With TPSS, we obtain for W substituting for Ti in LiNbO3-type MgTiO3 in R3c (1 in 8) a total spin magnetic moment of the cell of 2 μB and a maximum local spin moment of 1.082 μB.
Calculations on Hf2TiTe6 in P-31m with DFT-LDA yield a DOS within ~0.4 eV of EF of 0.464 states/eV per atom.